Compound; Symmetry; System; Method; Result
V₃W₁₃; Amm2; -; r2SCAN; "Im ε_inter at ħω = 0.5 eV 26; Im ε_inter at ħω = 0.75 eV 28; Im ε_inter at ħω = 1 eV 36; Im ε_inter at ħω = 1.25 eV 34; Im ε_inter at ħω = 1.5 eV 31; Im ε_inter at ħω = 2 eV 23"
Ag2ZnAuCl6; P1; -; r²SCAN+rVV10; abs(m_spin) on Au (SOC) 0.41 μ_B
Y5Ag4Zn; P4/mmm; -; r2SCAN; mean atomic volume 23.6 Å^3/atom
Rb₃Tl₃SnO₈; R3̄m; -; r2SCAN; "effective hole mass parallel to the ab plane 1.7 m0; hole effective mass along the c axis 5.2 m0"
C₈H₈N₄O₂S; Cc; -; r²SCAN+rVV10; "bulk-to-shear modulus ratio 1.64; longitudinal wave velocity 3.45 km s⁻¹; shear wave velocity 2.00 km s⁻¹; Debye sound velocity vD 2.22 km s⁻¹; Debye temperature (ΘD) 307 K; κL,min 0.89 W m⁻¹ K⁻¹"
Sm₃Co₁₁B₄; P6/mmm; -; r2SCAN; enthalpy of formation -0.24 eV atom⁻¹
Y₂PtCuAl₄; Amm2; -; r2SCAN; "ωp 3.41 eV; Fermi velocity vF (rms) 6.03 ×10⁵ m/s; ρλ 26.2 ×10⁻¹⁶ Ω m²; minimum plasma frequency 2.37 eV; highest plasma frequency ωp in any direction 4.13 eV; figure of merit ρλ along the optimal transport axis 18.1 ×10⁻¹⁶ Ω m²"
Sr₆Co(CN₂)₂N₃; P2₁2₁2; -; r²SCAN shifted to the HSE06 gap; "refractive index along the a axis at 589 nm 2.36; refractive index for 589 nm light polarised parallel to the b-axis 2.17; n (E ∥ c, λ = 589 nm) 2.41"
Ca₂CdNpO₆; R3; -; r2SCAN; "density of states effective mass for electrons 3.6 m0; conduction-band effective DOS at 300 K 1.7e+20 cm^-3; spacing of the two lowest conduction bands in the spin channel of the CBM 0.08 eV; mdh* 38 m0; Nv at 300 K 5.8e+21 cm^-3; VB1–VB2 splitting in the spin channel of the VBM 0.51 eV"
SrIrIn₄; Cmcm; 193Ir Mössbauer resonance; r2SCAN; Ir Mössbauer isomer shift with respect to iridium metal -0.08 mm/s
Sr2Au12Zn5; R-3m; -; r2SCAN; "reflectance at 450 nm 63 %; reflectance at 550 nm 77 %; reflectance at 633 nm 80 %; reflectance at 650 nm 81 %"
RbPbTiCl₆; P1; -; r²SCAN+U+rVV10; "shortest Ti–Cl bond length 2.36 Å; shortest Pb–Cl bond length 2.78 Å; shortest Rb–Cl bond length 3.19 Å"
PdTi4S8; R-3m; -; r2SCAN; "Bader partial charge averaged over Pd sites 0.43 e; Bader partial charge averaged over Ti sites 1.82 e; Bader partial charge averaged over S sites -0.97 e"
Sr₃AuIn₃Ge₂; P6̄2m; -; r2SCAN; enthalpy of formation -0.66 eV atom⁻¹
NiPt₅Cu₄; P4/mmm; -; r2SCAN; B0 219 GPa
SmScSe₃; Cmcm; -; r2SCAN; enthalpy of formation -2.09 eV atom⁻¹